Simulation summary

Compound	Space group	System	Theory	Result
MgHgS2	Pmn21	-	HISS	calculated energy band gap 3.37 eV
rhombohedral MgSc2N	R-3m, #166	-	MACE-MPA-0 (machine-learned potential)	GH 42.13 GPa; E_VRH 104.8 GPa; C11 164.7 GPa; C12 41.38 GPa; C13 18.33 GPa; C33 136.3 GPa
orthorhombic copper(III) oxide	Fdd2, #43	in the unit cell of Ag2O3	WC	calculated energy band gap 0.00 eV
orthorhombic Ru4NiPdAl4	Amm2, #38	-1.5% strain along [001], no Poisson relaxation	HSE06	calculated energy band gap 0.00 eV